When atomic F on O-precovered Ru(0001) (11.8 O/nm²) (slab area 1.02 × 10⁻¹⁴ cm² per cell) is calculated with rev-vdW-DF2, the minimum adsorbate–surface F–Ru distance is 1.93 Å.
When atomic F adsorbed on the clean RuAl(110) surface (1.00/nm² coverage) is calculated with r2SCAN+rVV10, the shortest F-Ru bond length between adsorbate and surface is 2.41 Å and the shortest F-Al bond length between adsorbate and surface is 1.76 Å.
When atomic F adsorbed on the clean RuO₂(110) surface (0.85/nm² coverage) is calculated with RPBE (remark: the slab's magnetism is unchecked), the shortest F-Ru bond length between adsorbate and surface is 1.91 Å.